formula; symmetry; system; measured; method; calculated VBM–CBM gap [eV]
Al₃GaO₁₂Y₄; P1̄; -; -; r2SCAN; 6.33
Cd₃MgSe₄; P4̄3m; -; -; HSE06; 2.00
SrRhGa; P4/nmm; -; -; MS-B86bl; 0.00
K₂Se₄TaTl; I4̄2m; -1.2% biaxial strain parallel to (001); -; HSE06; 2.92
monoclinic hafnium oxide; -; -; band gap 5.8 eV (monoclinic); HSE06; 5.66
HgMg₃STe₃; P3m1; -; -; MS-B86bl; 0.76
chromium tetraboride (CrB₄); Immm; -1.6% biaxial strain parallel to (001); -; HSE06; 0.00
Nb₂ScSi₂; P4/mbm; -; -; PBEsol+DMFT; 0.00